Simulation summary

Q: What does HISS give for O vacancy with added N near the amorphous HfO2/amorphous InGaZn4O7 interface (2.7 Å from interface 1 on the amorphous InGaZn4O7 side) (remark: one site in one model; the glass itself may hold the carrier; the defect moves or rebonds away from this site; includes a wider rearrangement of the stack; an unsure charge correction; its depth differs with its charge; the same calculation in HSE06 missed its lab check)?
A: The (+4/0) charge transition level above the a-InGaZn4O7 VBM is 2.79 eV and the (+4/-1) charge transition level above the a-InGaZn4O7 VBM is 2.75 eV.

Q: What does HSE give for C on O's site near the interface of amorphous Al2O3 on amorphous InGaZn4O7 (1.9 Å into the amorphous InGaZn4O7 from interface 1) (remark: one site in one model; one charge is only metastable; the glass itself may hold the carrier; includes a wider rearrangement of the stack; an unsure charge correction; this method missed its lab check)?
A: The (+6/+4) charge transition level above the a-InGaZn4O7 VBM is 3.16 eV.